DFT results

Compound & System & Theory & Remark & Result \\
\hline
Si dangling bond (backed by three C) with B in place of the Si near the interface of nitrided SiO2 on the polar faces of 4H-SiC & Si-face 4H-SiC(0001)/nitrided SiO₂ interface 1, 0.7 Å on the 4H-SiC side & HSE06 & one site in one model & total spin moment in charge state -1 1 μB; distance from the B atom to its nearest bonded neighbor, C, in the -1 charge state 1.666 Å; IAO charge on the boron atom (q = -1) -0.05 e; Hirshfeld spin population of the most spin-polarized atom, B, charge state -1 0.29 μB \\
Pd(111) with a terrace F coverage of 3.8 nm⁻² & etch step *PdF + *F → PdF2(g) (the Pd is an adatom, and takes F from the terrace), cell area 1.05 nm² & rev-vdW-DF2//r2SCAN+rVV10 & not checked against measurements; its electronic state is in doubt; the open-shell product is less sure & energy change of reaction through to fully separated products 2.08 eV; product desorption energy 2.94 eV; energy to desorb the gaseous product from its lowest-energy adsorbed form found 2.99 eV \\